Calculated properties

PBEsol on HSE06 geometries predicts that a H interstitial complexed with a La-on-Hf substitution in orthorhombic HfO2 [Pca21, #29] (charge -1, spin 1/2, about C1 symmetry, nucleus: Hf with 7 O at 2.00 to 2.29 Å and 1 H at 2.21 Å, 2.21 Å from the atom with the most spin) (remark: this charge is never the stable one; the electron may be partly the host's own; the isotropic part lacks core polarization) has an isotropic component of the ¹⁷⁷Hf hyperfine tensor of 7.47 MHz and a ¹⁷⁷Hf dipolar HFC A_dip (A∥ = A_iso + 2A_dip) of 6.52 MHz.